Task: estimate the r2SCAN meta-GGA result for Ru-99 Mossbauer data on rhombohedral Tl₆RuO₆ (R-3).
Answer: δIS (Ru, rel. to Ru metal) 0.13 mm/s, electric quadrupole interaction parameter eQV_zz for ruthenium 0.08 mm/s, zz component of the Ru electric-field-gradient tensor in its principal axis system 1.09 ×10²¹ V/m² and Ru quadrupolar asymmetry parameter ηQ 0.00

Q: What does r2SCAN meta-GGA give for Ru-99 Mossbauer data on cubic HfRu₃B (Pm-3m)?
A: The δIS (Ru, rel. to Ru metal) is -0.18 mm/s, the electric quadrupole interaction parameter eQV_zz for ruthenium is -0.70 mm/s, the zz component of the Ru electric-field-gradient tensor in its principal axis system is -9.00 ×10²¹ V/m² and the Ru quadrupolar asymmetry parameter ηQ is 0.00.

Task: estimate the r2SCAN meta-GGA result for Ru-99 Mossbauer data on cubic ScHfRuRh (F-43m).
Answer: δIS (Ru, rel. to Ru metal) -0.12 mm/s and electric quadrupole interaction parameter eQV_zz for ruthenium 0.00 mm/s

Task: estimate the r2SCAN meta-GGA result for Ru-99 Mossbauer data on tetragonal Ti₃RuCu₂ (P4/mmm).
Answer: δIS (Ru, rel. to Ru metal) 0.08 mm/s, electric quadrupole interaction parameter eQV_zz for ruthenium -0.04 mm/s, zz component of the Ru electric-field-gradient tensor in its principal axis system -0.58 ×10²¹ V/m² and Ru quadrupolar asymmetry parameter ηQ 0.00

Q: What does r²SCAN+rVV10 give for Ru-99 Mossbauer data on orthorhombic ordered RuBr₀.₅Cl₂.₅ (Pmmn)?
A: The δIS (Ru, rel. to Ru metal) is -0.64 mm/s, the electric quadrupole interaction parameter eQV_zz for ruthenium is 0.79 mm/s, the zz component of the Ru electric-field-gradient tensor in its principal axis system is 10.2 ×10²¹ V/m² and the Ru quadrupolar asymmetry parameter ηQ is 0.05.

Q: What does r2SCAN meta-GGA give for Ru-99 Mossbauer data on cubic DyRu₂Zn₂₀ (Fd-3m)?
A: The δIS (Ru, rel. to Ru metal) is -0.44 mm/s, the electric quadrupole interaction parameter eQV_zz for ruthenium is -0.66 mm/s, the zz component of the Ru electric-field-gradient tensor in its principal axis system is -8.49 ×10²¹ V/m² and the Ru quadrupolar asymmetry parameter ηQ is 0.00.

Q: What does r2SCAN meta-GGA give for Ru-99 Mossbauer data on orthorhombic La₂RuZn (Amm2)?
A: The δIS (Ru, rel. to Ru metal) is 0.00 mm/s, the electric quadrupole interaction parameter eQV_zz for ruthenium is -0.95 mm/s, the zz component of the Ru electric-field-gradient tensor in its principal axis system is -12.3 ×10²¹ V/m² and the Ru quadrupolar asymmetry parameter ηQ is 0.49.

Task: estimate the r2SCAN meta-GGA result for Ru-99 Mossbauer data on rhombohedral Y₂Ru₃Al (R-3m).
Answer: δIS (Ru, rel. to Ru metal) -0.01 mm/s, electric quadrupole interaction parameter eQV_zz for ruthenium -0.52 mm/s, zz component of the Ru electric-field-gradient tensor in its principal axis system -6.74 ×10²¹ V/m² and Ru quadrupolar asymmetry parameter ηQ 0.95